DFT results

Task: estimate the r²SCAN result for Be on Si's site next to F on C's site in 4H-SiC [P63mc] (4H polytype, charge -1, on the C site with 4 Si at 1.89 Å and the Si site with 4 C at 1.89 to 1.90 Å) (remark: such values missed their lab check; the frozen core may make Si's shifts 10 to 20% too large).
Answer: Si 2p binding energy shift relative to defect-free bulk in the initial-state approximation (single atom 2.5 Å from the defect centre) 0.47 eV, initial-state Si 2p core-level binding energy shift relative to the pristine crystal, averaged over 2 atoms at 2.8 Å from the defect center (lower value of 2 inequivalent site types at that distance) -0.49 eV, average initial-state Si 2p core-level shift (CLS, binding-energy scale) from pristine bulk for 2 atoms in the shell 2.8 Å from the defect center, higher in value of the shell's 2 environments -0.28 eV, initial-state Si 2p core-level binding-energy shift relative to the perfect crystal, averaged over 2 atoms 3.1 Å from the defect center -0.57 eV, initial-state Si 2p core-level binding-energy shift relative to the perfect crystal, averaged over 2 atoms 3.5 Å from the defect center -0.63 eV and initial-state Si 2p core-level binding-energy shift relative to the perfect crystal, averaged over 2 atoms 3.7 Å from the defect center -0.54 eV

Task: estimate the r²SCAN result for a Na–Au defect pair (Na_i–Au_Si) in diamond cubic silicon (charge -2) (remark: such values missed their lab check; one k-point can split like atoms by about 0.3 eV; the frozen core may make Si's shifts 10 to 20% too large).
Answer: initial-state Si 2p core-level binding-energy shift relative to the perfect crystal, averaged over 3 atoms 2.3 Å from the defect center -1.12 eV, initial-state Si 2p core-level binding-energy shift relative to the perfect crystal, averaged over 3 atoms 3.2 Å from the defect center -0.42 eV, initial-state ΔE_B(Si 2p), defective minus perfect crystal, for a single atom 3.6 Å from the defect centre (lower signed value of 2 site types there) -1.27 eV, average initial-state Si 2p core-level shift (CLS, binding-energy scale) from pristine bulk for 3 atoms in the shell 3.6 Å from the defect center, higher in value of the shell's 2 environments -0.32 eV, initial-state Si 2p core-level binding-energy shift relative to the perfect crystal, averaged over 2 atoms 4.0 Å from the defect center -0.67 eV and initial-state Si 2p core-level binding-energy shift relative to the perfect crystal, averaged over 3 atoms 4.8 Å from the defect center -0.73 eV